First-principles data

| formula | symmetry | case | functional | remark | result |
|---|---|---|---|---|---|
| V5Ir | Cmmm, #65 | - | hybrid DFT (HSE06) | - | mean atomic volume 13 A^3/atom |
| InAl3As2Sb2 | R3m | +3% biaxial strain in the (0001) plane, other dimensions held | r2SCAN+SOC | - | elastic strain energy 21.08 meV per atom; avg. in-plane stress (+ = tension) 3.826 GPa |
| Y2AlSi2 | C2/m, #12 | - | r2SCAN-L | - | D(E) averaged from about 0.4 eV below to about 0.4 eV above EF 0.460 states/eV per atom |
| Rb2InBiI6 | R3, #146 | under an applied pressure of 1 GPa | DFT (PBEsol) | - | computed Eg 0.6 eV |
| Mo4C3Si | Pmm2, #25 | - | DFT (PBEsol) | - | ρ(300 K) 23 uOhm cm |
| AlSc2In3N6 | P3m1, #156 | - | DSH | - | computed Eg 2.9 eV |
| BaSrLa2Pt8 | Immm | - | DFT (PBEsol) | - | mean atomic volume 23 A^3/atom |
| VFe2 | Immm | - | DFT-LDA | doubtful: it includes the strain energy of another functional's geometry | enthalpy of formation -0.1 eV per atom |
| Ti3Fe | Immm | - | SCAN+rVV10 | - | mean atomic volume 15 A^3/atom |
| BaHgZn2Ga | Imm2, #44 | under an applied pressure of 2 GPa | r2SCAN+SOC | - | D(E) averaged from about 0.2 eV below to about 0.2 eV above EF 0.501 states/eV per atom |
| ordered Mg0.5Cd0.5O | R3m, #160 | under an applied pressure of 2 GPa | evGW@r2SCAN | - | computed Eg 2.8 eV |
| HgGaAlS3Se | P1 | -2% biaxial strain in the (010) plane | DFT (r2SCAN) | - | total (electronic + ionic) dielectric constant 11 |
| Sr6Ag3Al2Sn | C2, #5 | - | hybrid DFT (HSE06) | doubtful: it relaxed to a cell whose proportions differ from the given one's by over 8% | enthalpy of formation -0.3 eV per atom |
| In2SeMoO8 | Cmmm, #65 | - | DFT (PBEsol) | - | VRH shear modulus G 71.64 GPa; Hill-averaged Young's modulus 186.6 GPa; Poisson's ratio (Voigt–Reuss–Hill average) 0.302; longitudinal sound speed in the polycrystalline material 6.433 km/s; transverse acoustic velocity vT in polycrystalline form 3.424 km/s; θD from the mean sound velocity 496.7 K |
| HfGe5N8 | F-43m, #216 | - | DFT (PBEsol) | - | average high-frequency dielectric constant 7.648; direction-averaged n(0) 2.765; refractive index difference ne − no 0.000 |
| ordered Mg0.5Hg0.5O | Pmmn, #59 | - | DFT (r2SCAN) | - | mean atomic volume 12 A^3/atom |
| Sr2PdH4 | I4/mmm, #139 | cell parameters taken from Ca2PdH4 | LAK | - | computed Eg 1.3 eV |
| AuSCl | P-1 | - | DFT-LDA | - | enthalpy of formation -0.3 eV per atom |
| RbMgSbBr6 | P312, #149 | - | DFT (PBEsol) | doubtful: two programs disagree under PBEsol | electron effective mass m* 0.93 m0 |
| NaAg4Br5 | I4/mmm, #139 | (001)-plane biaxial strain: -1.6% | DFT (PBEsol) | without LO-TO splitting | highest-frequency Γ mode without LO–TO splitting 200 cm⁻¹ |
| Ca3N2 (calcium nitride) | R-3c, #167 | - | DFT (r2SCAN) | - | min. optical phonon freq. at Γ (imag. as negative) 148.4 cm⁻¹; mean κ_lat (T = 300 K) 7.418 W/mK; lattice thermal conductivity perpendicular to the c axis at 300 K 7.029 W/mK; lattice thermal conductivity in the c direction at 300 K 8.197 W/mK; κl,avg (300 K, no isotope scattering) 7.498 W/mK |
| ordered TaSe0.75S1.25 | P3m1, #156 | cell parameters taken from Pd4Se3S5 | DFT-LDA | - | computed Eg 0.0 eV |
| K2YBiSeS3 | Pm, #6 | - | DFT (PBEsol) | - | VRH shear modulus G 25.68 GPa; Hill-averaged Young's modulus 64.03 GPa; maximum zone-centre vibrational frequency of the computational cell 249.3 cm⁻¹; mixing enthalpy with respect to P2/m K2YBiS4 and P2/m K2YBiSe4 7.415 meV per atom; Poisson's ratio (Voigt–Reuss–Hill average) 0.247; longitudinal sound speed in the polycrystalline material 4.214 km/s |
| CuAlTe2 (copper aluminum ditelluride) | P-4m2, #115 | - | PBEsol+D3 | - | mean atomic volume 26 A^3/atom |